SnNbS2Se2 (No. 2)
functional: r2SCAN+D3(BJ)
V/N: 23.4 Å3/atom

ThAg2K2S4 (No. 12)
functional: DFT-HSE06
calculated VBM–CBM gap: 2.39 eV

ordered Al0.2Ga0.8Sb0.4As0.6 (No. 8)
functional: PET-OMAD-S (machine-learned potential)
V/N: 24.9 Å3/atom

ordered TiPtAuIn0.5Al0.5 (No. 115), in the Ti2Pt2Cu2InAl lattice
functional: DFT (LDA)
calculated VBM–CBM gap: 0.00 eV

CuAu-ordered InCuS2, +1.5% biaxial strain parallel to (110)
functional: LC-ωPBE
calculated VBM–CBM gap: 6.19 eV
experiment: unstrained InCuS2 (chalcopyrite, I-42d): band gap 1.53 eV (300 K)

ordered In0.25Ga0.75Te0.75S0.25 (No. 156)
functional: MN15
calculated VBM–CBM gap: 2.41 eV

Ga2Mn (No. 191)
functional: PET-OMat-S (machine-learned potential)
remark: doubtful: it relaxed to a cell whose proportions differ from the given one's by over 8%
V/N: 15.1 Å3/atom

ordered Hg0.5Zn0.5Te (No. 122), pressurized to 3 GPa
functional: N12
calculated VBM–CBM gap: 0.39 eV

SnNaAs (No. 156)
functional: DFT (LDA)
remark: doubtful: the gap is so narrow that the bands may be inverted
orientationally averaged effective hole mass (harmonic average): 0.390 m_e

KRb2TeH (No. 123)
functional: DFT-HSE06
calculated VBM–CBM gap: 3.24 eV

TiSb2Rh9 (No. 164)
functional: GAM
V/N: 15.0 Å3/atom

Zn2Sr2Sb2O (No. 194)
functional: DFT-r2SCAN
orientationally averaged effective hole mass (harmonic average): 0.159 m_e